Computed values

aqueous [CrCl5(H2O)]²⁻, octahedral, quartet by B3LYP-D4/C-PCM with no outer waters -> shortest bond length from Cr to Cl 2.341 Å, longest bond length from Cr to Cl 2.406 Å, bond length from Cr to water 2.129 Å